Calculated properties

A neutral interstitial H atom in intermetallic CrCo₄ in C2/m, #12 (30-site supercell) was studied in DFT-PBEsol (remark: doubtful: it relaxed to a cell whose proportions differ from the given one's by over 8%), where its density of states within about 0.4 eV of the Fermi energy equals 1.392 states/eV per atom, its DOS spin polarization near EF equals -18.20 %, its M_tot per cell equals 19.85 μB and its maximum local spin moment equals 1.098 μB.

Within DFT-PBEsol, La substituting for Ba in Ba2NiOsO6 in Fm-3m (1 in 8) is found to have a density of states within about 0.4 eV of the Fermi energy of 0.464 states/eV per atom, a DOS spin polarization near EF of 41.43 %, a M_tot per cell of 16.37 μB and a maximum local spin moment of 1.623 μB.

A neutral missing Ir atom in intermetallic La₈Ir₃PdAu₄ in R-3m, #166 (32-site supercell) was studied in vdW-DF-C09, where its density of states within about 0.4 eV of the Fermi energy equals 0.657 states/eV per atom.

Within HSE12s, a neutral P antisite on the As site (site 1 of 2) in Y₈As₄PSe₃ in R-3m, #166 (32-site supercell) is found to have a density of states within about 0.4 eV of the Fermi energy of 0.258 states/eV per atom.

Within HSE12, a substitutional Ta impurity at the vanadium site in tetragonal spinel ZnV₂O₄ (1 out of 8) (remark: not the ground state) is found to have a density of states within about 0.4 eV of the Fermi energy of 0.064 states/eV per atom, a DOS spin polarization near EF of 99.97 %, a M_tot per cell of 16 μB and a maximum local spin moment of 2.316 μB.

A neutral C interstitial in W3MoCu2Al10 in P4/mmm (32-atom cell) was studied in DFT-PBEsol, where its density of states within about 0.4 eV of the Fermi energy equals 0.252 states/eV per atom.

Within vdW-DF-cx, a substitutional Mn impurity at the Ni site (site 2 of 2) in intermetallic PtNi₂CuAl₄ in Pmmm, #47 (1 out of 8) is found to have a density of states within about 0.4 eV of the Fermi energy of 0.353 states/eV per atom.

A neutral interstitial H atom in intermetallic Ba₂YAg₃Bi₄ in P-4m2, #115 (30-site supercell) was studied in HSE03, where its density of states within about 0.4 eV of the Fermi energy equals 0.275 states/eV per atom.

A substitutional C impurity at the O site (6-fold site) in strontium copper oxide (SrCu₂O₃) in Cmmm, #65 (8.33% C-doped) was studied in hybrid DFT (HSE06), where its density of states within about 0.4 eV of the Fermi energy equals 0.242 states/eV per atom.

Within HSE03, a substitutional Zn impurity at the Mn site (next to 2 Ir and 10 Mn) in intermetallic Mn₅Ir in P-62m, #189 (1 out of 30) is found to have a density of states within about 0.4 eV of the Fermi energy of 0.920 states/eV per atom.

Within hybrid DFT (HSE06), Y₈GeAs₄S₃ in R-3m, #166 is found to have a density of states within about 0.4 eV of the Fermi energy of 0.199 states/eV per atom.

Within HSEsol, a substitutional Rb impurity at the Sr site in strontium copper oxide (SrCuO₂) in Cmcm, #63 (25% Rb-doped) is found to have a density of states within about 0.4 eV of the Fermi energy of 0.130 states/eV per atom.

Within DFT (LDA), a neutral Zn-on-Zr antisite in Zr2Zn3 in P4/mbm (30-atom cell) is found to have a density of states within about 0.4 eV of the Fermi energy of 0.605 states/eV per atom.

Mo2V2S3Se5 in P3m1 was studied in r2SCAN+D3(BJ), where its density of states within about 0.4 eV of the Fermi energy equals 0.204 states/eV per atom, its DOS spin polarization near EF equals -18.07 % and its maximum local spin moment equals 1.084 μB.

Within rev-vdW-DF2, a neutral interstitial H atom in scandium niobium oxide (Sc₆NbO₁₂) in R-3, #148 (38-site supercell) is found to have a density of states within about 0.4 eV of the Fermi energy of 0.496 states/eV per atom.

intermetallic Sc₅In₂Al in I4/mmm, #139 was studied in DFT (r2SCAN), where its density of states within about 0.4 eV of the Fermi energy equals 1.082 states/eV per atom.